Simulation summary

At the SCAN+rVV10 level, Ta2RuRhCo2Al2 (P-4m2) shows a net spin moment of 0.4 μB per atom.

According to DFT-PBEsol, Rh6CoCuGa8 (I4/mmm) has a net spin moment of 0.0 μB per atom.

According to DFT-r2SCAN, ordered NiZr0.875Ti0.125 (I4/mmm) has a net spin moment of 0.2 μB per atom.

According to DFT (LDA), face-centered cubic Ni has a net spin moment of 0.6 μB per atom. Measurements on it find a saturation moment per atom of 0.6 μB (fcc).

According to DFT-r2SCAN, a RuCo4Si5(1 0 1) slab (P4/mmm) (slab thickness = 11.1 Å) has a net spin moment of 0.3 μB per atom.

According to MS-PBEl, Ti3VS8 (Immm) has a net spin moment of 0.1 μB per atom.

According to PBEsol+SOC, a B1 AmP(0 0 1) slab (slab thickness = 8.4 Å) has a net spin moment of 2.8 μB per atom.

According to DFT (LDA), the (010) surface of MnAlB (C2/m) (7.3 Å film) has a net spin moment of 0.4 μB per atom.